## surface-fluorinated α-Al2O3(0001), 15.3 F nm⁻², top Al atom (originally bonded to 3 O and 3 F) carrying 3 dmae (the surface has 3 F fewer; dmae = 2-dimethylaminoethoxide), 1.37 nm² supercell
r2SCAN+rVV10 results
remark: a state may be metastable; crowded by its periodic images
Bader atomic charge of Al: 2.60 e
summed ligand Bader charge: -2.48 e
distance the Al atom is displaced outwards: 0.12 Å
bond length from the Al atom to its nearest bonded surface atom: 1.97 Å
number of bonds anchoring the aluminum atom to the surface that remain: 3

## 6-coordinate surface site on α-AlF3(01-12), top Al atom (originally bonded to 6 F) carrying 2 PMe3, 1.92 nm² supercell
r2SCAN+rVV10 results
remark: a state may be metastable
Bader atomic charge of Al: 2.50 e
summed ligand Bader charge: 0.29 e
distance the Al atom is displaced outwards: 1.37 Å
bond length from the Al atom to its nearest bonded surface atom: 1.78 Å
number of bonds anchoring the aluminum atom to the surface that remain: 3